DFT results

crystal; space group; functional; result
elpasolite K₂NaAlF₆; -; PBEsol, Reuss's bound at 300 K; Reuss-averaged bulk modulus at 300 K (PBEsol) 41 GPa
BaMg2Ag2; I4/mmm; DFT (PBE); ΔH_f -0.19 eV atom⁻¹